{"formula": "D019 WCo3", "sg": "P6_3/mmc", "case": "-1% (0001) biaxial strain", "xc": "PET-OMat-S (machine-learned potential)", "softest optical mode frequency at q = 0 (negative if unstable) [cm⁻¹]": 112.0}
{"formula": "Ni2AgGa2", "sg": "P-3m1", "case": "on the lattice of Pt2AgGa2", "xc": "DFT-HSE06", "softest optical mode frequency at q = 0 (negative if unstable) [cm⁻¹]": 84.24}
{"formula": "TaMoS3Te", "sg": "P3m1", "case": "+1% (0001) biaxial strain", "xc": "rVV10", "softest optical mode frequency at q = 0 (negative if unstable) [cm⁻¹]": 22.39}
{"formula": "2H-tungsten telluride", "sg": "P6_3/mmc", "xc": "rVV10", "softest optical mode frequency at q = 0 (negative if unstable) [cm⁻¹]": 20.94}
{"formula": "selenium oxydifluoride (SeOF2)", "sg": "P2_1/m", "case": "at 1 gigapascals", "xc": "PBEsol+D3", "remark": "doubtful: it relaxed to a cell whose proportions differ from the given one's by over 8%", "softest optical mode frequency at q = 0 (negative if unstable) [cm⁻¹]": 82.35}
{"formula": "NaCeS2 (sodium cerium sulfide)", "sg": "R-3m", "case": "fixed NaCeSe2 cell", "xc": "MACE-MPA-0 (machine-learned potential)", "softest optical mode frequency at q = 0 (negative if unstable) [cm⁻¹]": 79.34}
{"formula": "BaSrCa2O2S2", "sg": "P3m1", "xc": "DFT-r2SCAN", "softest optical mode frequency at q = 0 (negative if unstable) [cm⁻¹]": 53.91, "mean electronic dielectric constant ε∞": 3.667, "zero-frequency electronic refractive index (directional average)": 1.915, "double refraction (ne − no)": -0.005}
{"formula": "LaBi2O4Br", "sg": "P4/mmm", "case": "-0.8% uniaxial strain along [100]", "xc": "DFT-PBEsol", "softest optical mode frequency at q = 0 (negative if unstable) [cm⁻¹]": 52.88, "mean electronic dielectric constant ε∞": 6.194, "zero-frequency electronic refractive index (directional average)": 2.489}